Computed values

rev-vdW-DF2 predicts that the (100) surface of YIr4Ge6 in I-42m (9.9 Å film) (remark: doubtful: it includes the strain energy of another functional's geometry) has an E$_{surf}$ of 1.91 J m⁻². MS0 gives the (110) surface of Fr4HfTe4 in I-42m (16.4 Å film) (remark: doubtful: it includes the strain energy of another functional's geometry) an E$_{surf}$ of 0.18 J m⁻². GGA-PBEsol predicts that the (101) surface plane of palladium monoselenide in P4$_{2}$/mmc (12.7-Å-thick slab) has an E$_{surf}$ of 0.54 J m⁻². r2SCAN+SOC predicts that the (010) surface of HfNb2P in Cmcm (4.9 Å film) (remark: doubtful: it includes the strain energy of another functional's geometry) has an E$_{surf}$ of 2.36 J m⁻². LDA gives the (100) surface plane of AcHO$_{2}$ in P2$_{1}$/m (13.0-Å-thick slab) (remark: doubtful: it includes the strain energy of another functional's geometry) an E$_{surf}$ of 0.63 J m⁻². GGA-PBEsol predicts that the (110) surface of GaGe2Sb in I-42d (6.3 Å film) has an E$_{surf}$ of 0.70 J m⁻². r²SCAN gives the (110) surface plane of Ca$_{5}$Pd$_{4}$Rh in P4/mmm (5.0-Å-thick slab) an E$_{surf}$ of 0.82 J m⁻². MS1 gives the (110) surface plane of Sb$_{2}$SiZn in I$\bar{4}$2d (6.4-Å-thick slab) (remark: doubtful: it includes the strain energy of another functional's geometry) an E$_{surf}$ of 0.64 J m⁻². GGA-PBEsol gives the (001) surface plane of BaMgS$_{2}$ in Pmmn (9.4-Å-thick slab) an E$_{surf}$ of 0.42 J m⁻². SevenNet-l3i5+D3(BJ) (machine-learned potential) gives the (100) surface of Sc4GeO8 in C2/m (5.0 Å film) an E$_{surf}$ of 1.25 J m⁻². GGA-PBEsol predicts that the (110) surface of IrNi3 in P4/mmm (11.0 Å film) has an E$_{surf}$ of 2.75 J m⁻². PET-OMat-S (machine-learned potential) gives the (11$\bar{2}$0) surface plane of CaGe$_{2}$LaPd$_{4}$ in P$\bar{6}$m2 (10.9-Å-thick slab) an E$_{surf}$ of 0.91 J m⁻². r²SCAN predicts that the (001) surface of ScAu3 in Pmmn (10.0 Å film) has an E$_{surf}$ of 1.08 J m⁻². PET-OMat-S (machine-learned potential) predicts that the (11$\bar{2}$0) surface plane of Al$_{4}$As$_{3}$P in P3m1 (7.9-Å-thick slab) has an E$_{surf}$ of 0.65 J m⁻². r²SCAN gives the (0001) surface plane of beryllia in P6$_{3}$/m (5.5-Å-thick slab) an E$_{surf}$ of 1.32 J m⁻². GGA-PBEsol gives the (100) surface plane of Au$_{2}$CaSi$_{2}$ in I4/mmm (6.5-Å-thick slab) an E$_{surf}$ of 1.06 J m⁻². HSE predicts that the (11-20) surface of Mg6Ir2Ag in P-3m1 (9.1 Å film) (remark: doubtful: it includes the strain energy of another functional's geometry) has an E$_{surf}$ of 1.08 J m⁻². LDA predicts that the (110) surface plane of Au$_{5}$Pd$_{4}$ in I4/mmm (12.0-Å-thick slab) (remark: doubtful: it includes the strain energy of another functional's geometry) has an E$_{surf}$ of 1.69 J m⁻². HSE predicts that the (0001) surface of MgNiO3 in R-3 (18.0 Å film) has an E$_{surf}$ of 0.88 J m⁻². HSE predicts that the (001) surface of Au3Cu2 in Immm (22.5 Å film) (remark: doubtful: it includes the strain energy of another functional's geometry) has an E$_{surf}$ of 1.04 J m⁻². Experimentally, Cu0.4Au0.6 (alloy) has a mean surface energy of 0.91 J/m² (1123 K). GGA-PBEsol predicts that the (100) surface plane of InRh$_{3}$ in Pmmn (6.8-Å-thick slab) has an E$_{surf}$ of 1.67 J m⁻². r²SCAN gives the (10$\bar{1}$1) surface plane of AuNi$_{2}$Sb$_{2}$Sn$_{2}$ in R$\bar{3}$m (3.7-Å-thick slab) an E$_{surf}$ of 0.53 J m⁻². HSE gives the (110) surface of RhO2 in Pa-3 (3.4 Å film) (remark: doubtful: it includes the strain energy of another functional's geometry) an E$_{surf}$ of 1.51 J m⁻². Buckingham (force field) gives the (110) surface of anatase TiO2 in I41/amd (5.3 Å film) an E$_{surf}$ of 2.16 J m⁻². When TiO2 (anatase, I41/amd) is measured, the mean surface energy is 0.7 J/m². HSEsol predicts that the (101) surface plane of CuIr$_{4}$ in I4/m (12.8-Å-thick slab) (remark: doubtful: it includes the strain energy of another functional's geometry) has an E$_{surf}$ of 3.30 J m⁻². GGA-PBEsol predicts that the (001) surface plane of CrB-type yttrium monosilicide in Cmcm (5.7-Å-thick slab) has an E$_{surf}$ of 1.45 J m⁻². r²SCAN gives the (101) surface plane of Fe$_{2}$MnNi$_{3}$ in P4/mmm (7.2-Å-thick slab) (remark: doubtful: it includes the strain energy of another functional's geometry) an E$_{surf}$ of 2.31 J m⁻². MACE-MPA-0 (machine-learned potential) gives the (010) surface plane of Ag$_{3}$Al$_{2}$Zn$_{3}$ in C2/m (4.6-Å-thick slab) an E$_{surf}$ of 0.65 J m⁻². GGA-PBEsol gives the (110) surface plane of Al$_{5}$Pt$_{4}$Rh in P4/m (9.5-Å-thick slab) an E$_{surf}$ of 1.86 J m⁻². SevenNet-0 (machine-learned potential) predicts that the (11$\bar{2}$0) surface plane of AsAuSn in P3m1 (7.8-Å-thick slab) has an E$_{surf}$ of 0.26 J m⁻². LDA predicts that the (11-20) surface of IrRhZn4Si2 in P-6m2 (6.0 Å film) (remark: doubtful: it includes the strain energy of another functional's geometry) has an E$_{surf}$ of 1.98 J m⁻². PET-MAD-S 1.6 (machine-learned potential) gives the (100) surface plane of tetragonal copper cadmium germanium selenide (11.5-Å-thick slab) an E$_{surf}$ of 0.70 J m⁻².